Simulation summary

crystal & symmetry & case & theory & remark & algebraically smallest eigenvalue of P$_{ij}$, the elastic dipole tensor, in the +1 charge state with E$_{F}$ at the valence-band edge (positive if the crystal expands) [eV] & middle eigenvalue of the elastic dipole tensor, charge state +1, E$_{F}$ at the valence band maximum (positive for lattice expansion) [eV] & P$_{1}$ in the +1 charge state for E$_{F}$ = E$_{v}$ (elastic dipole principal values ordered P$_{1}$ ≥ P$_{2}$ ≥ P$_{3}$, positive for dilatation of the crystal) [eV] \\
\hline
alpha-quartz SiO2 & P3221 & B on Si's site next to C on O's site, in its lowest form at each charge & DD-r²SCAN & not checked against measurements & -17.7 & -1.9 & 9.0 \\